Computed values

Q: What does r2SCAN meta-GGA give for a self-supporting film (orientation (0001), thickness 1.25 nm) of palladium silicide in P-62m (7-atomic-layer slab, Pd/Si termination on both sides, each cut 1.75 Å above the adjacent Pd/Si layer) (remark: this method missed its lab check on elements' work functions)?
A: The WF is 4.46 eV.

Q: What does rev-vdW-DF2 give for niobium incorporated substitutionally at one lattice site 1.7 Å into ferromagnetic nickel from its (100) surface?
A: The height h of Nb above the top atoms of the bare surface is -1.58 Å, the displacement Δr of Nb from its nominal lattice site is 0.11 Å, the Nb–Ni nearest-neighbour distance is 2.48 Å, the Nb Bader charge is 1.19 e, the change in the total magnetic moment of the slab is -4.5 μ_B and the Δr_max (host atoms) is 0.14 Å.